Calculated properties

| crystal | symmetry | method | compression modulus [GPa] |
|---|---|---|---|
| rhombohedral YFe2OsB2 | R-3m | r2SCAN meta-GGA | 194 |
| Cs2NbVS5 | Cm | r2SCAN meta-GGA | 26 |
| Sr3As4O12I2 | R-3 | r2SCAN+rVV10 | 48 |
| monoclinic Na2Mn2GaTe5 | C2 | r2SCAN meta-GGA | 24 |
| rhombohedral Pb3Fe4O9 | R-3 | r2SCAN+U | 74 |
| orthorhombic Co2IrB | Cmcm | r2SCAN meta-GGA | 267 |
| Cu5V2O10 | P21/c | r2SCAN+U | 53 |
| CaAuAs | P63/mmc | r2SCAN meta-GGA | 69 |
| monoclinic CrCu11 | P2/c | r2SCAN meta-GGA | 153 |
| orthorhombic Mo2O3 | Pbca | r2SCAN+U | 203 |
| Ca2PbSnTeSe3 | Pmmm | r2SCAN+rVV10 | 51 |
| cubic Nb3Fe2CoB | Fd-3m | r2SCAN meta-GGA | 188 |